Calculated properties

r2SCAN predicts that a (213)-oriented surface of tetragonal PdZn3 intermetallic [I4/mmm] has a WF of 4.43 eV. r2SCAN predicts that the (010) surface of CePt2Au3 [Imm2] has a WF of 4.41 eV. r2SCAN gives a (111)-oriented surface of cubic DyTl intermetallic [Pm-3m] a WF of 3.65 eV. r2SCAN predicts that a (10-10)-oriented surface of hexagonal Y3GaN2 (yttrium gallium nitride) [P63/mmc] has a WF of 2.55 eV. r2SCAN predicts that a (110)-oriented surface of tetragonal Ta4GaB (tantalum gallium boride) [P4/mcc] has a WF of 4.03 eV. r2SCAN predicts that the (101) surface of ScFeB2 [Pnma] (no spin) has a WF of 2.68 eV. r2SCAN gives a (210)-oriented surface of orthorhombic Ru2P (ruthenium phosphide) [Pnma] a WF of 4.76 eV. r2SCAN predicts that a (001)-oriented surface of tetragonal ThOs2Ge2 (thorium osmium germanide) [I4/mmm] has a WF of 2.80 eV. r2SCAN predicts that a (010)-oriented surface of orthorhombic Hf2Pd2Au intermetallic [Cmcm] has a WF of 4.31 eV. r²SCAN+rVV10 gives hexagonal Bi3OSe3(0001) surface [P63/m] a WF of 3.91 eV. r2SCAN predicts that a (101)-oriented surface of tetragonal GdNiSb2 (gadolinium nickel antimonide) [P4/nmm] has a WF of 4.49 eV. r2SCAN predicts that the (10-17) surface of Ni3Si4 [R-3m] (no spin) has a WF of 4.68 eV. r2SCAN predicts that a (31-2)-oriented surface of monoclinic Mg5Au4Ge (magnesium gold germanide) [C2/m] has a WF of 4.07 eV. r2SCAN predicts that a (100)-oriented surface of tetragonal Cu2As (copper arsenide) [P4/nmm] has a WF of 4.80 eV. r2SCAN gives the (331) surface of Cu2HfSn [Fm-3m] a WF of 4.67 eV. r2SCAN predicts that a (20-1)-oriented surface of monoclinic Ni5Ge3 (nickel germanide) [C2/c] (non-spin-polarized) has a WF of 4.79 eV.